Simulation summary

DFT (LDA) run on a (111) superlattice of perovskite SrTiO3 and LaAlO3, 2 and 2 cation planes in turn, stress-free (remark: not checked against measurements) finished: energy relative to 0.5 perovskite SrTiO3 + 0.5 perovskite LaAlO3 = 23.2 meV per formula unit